Calculated properties

Crystal, Space group, System, Method, Result
orthorhombic ordered Ga₀.₅Al₀.₅Sb, "Pmc2₁, No. 26", -, r2SCAN meta-GGA, minimum optical phonon frequency ω_min at the Γ point (imaginary modes negative) 43.84 1/cm; lattice thermal conductivity (κ_xx + κ_yy + κ_zz)/3 at 300 K 38.38 W/(m·K); average lattice thermal conductivity of the isotopically pure crystal at 300 K 39.14 W/(m·K)
trigonal FeV₂, "P-3m1, No. 164", 2.5 GPa, r2SCAN meta-GGA, minimum optical phonon frequency ω_min at the Γ point (imaginary modes negative) 253.1 1/cm
Rb3YCl6, R-3, on the lattice of Rb3LaCl6, DFT (PBEsol), minimum optical phonon frequency ω_min at the Γ point (imaginary modes negative) 49.38 1/cm
hexagonal BiTeF, "P6₃mc, No. 186", (0001) plane strained biaxially by -1%, DFT (PBEsol), minimum optical phonon frequency ω_min at the Γ point (imaginary modes negative) 11.77 1/cm; mean clamped-ion dielectric constant 9.441; long-wavelength refractive index n_∞ averaged over polarisation directions 3.073
Cu2ZnSiS2Se2, Fmm2, -1% biaxial strain in the (001) plane, r2SCAN meta-GGA, minimum optical phonon frequency ω_min at the Γ point (imaginary modes negative) 72.33 1/cm
zincblende gallium monoarsenide, -, shear strain of +2.25% between the [110] and [001] directions, PET-OMat-S (machine-learned potential), minimum optical phonon frequency ω_min at the Γ point (imaginary modes negative) 248.3 1/cm
rhombohedral Ga₇P₂As₅, "R3m, No. 160", -, DFT (PBEsol), minimum optical phonon frequency ω_min at the Γ point (imaginary modes negative) 35.88 1/cm
monoclinic Au₂InSb, "Pm, No. 6", under uniaxial strain of +1.5% in the [010] direction, r2SCAN meta-GGA, minimum optical phonon frequency ω_min at the Γ point (imaginary modes negative) 26.59 1/cm
orthorhombic GaInB₂N₄, "Amm2, No. 38", under uniaxial strain of +3.6% in the [010] direction, DFT (PBEsol), minimum optical phonon frequency ω_min at the Γ point (imaginary modes negative) -167.3 1/cm; mean clamped-ion dielectric constant 6.441; long-wavelength refractive index n_∞ averaged over polarisation directions 2.538
rhombohedral NiPtGe₂Si₂, "R-3m, No. 166", "uniaxial ε_[0001] = +2.4%, ε_⊥ = 0", MACE-MPA-0 (machine-learned potential), minimum optical phonon frequency ω_min at the Γ point (imaginary modes negative) 34.33 1/cm
monoclinic ordered Sr₀.₇₅Ca₀.₂₅Se₂, "P2, No. 3", under uniaxial strain of +1.6% in the [001] direction, DFT (PBEsol), minimum optical phonon frequency ω_min at the Γ point (imaginary modes negative) 50.39 1/cm
orthorhombic Co₄Ca₂B₄ON, "Cmmm, No. 65", under uniaxial strain of +1.2% in the [100] direction, DFT (PBEsol), minimum optical phonon frequency ω_min at the Γ point (imaginary modes negative) 168.6 1/cm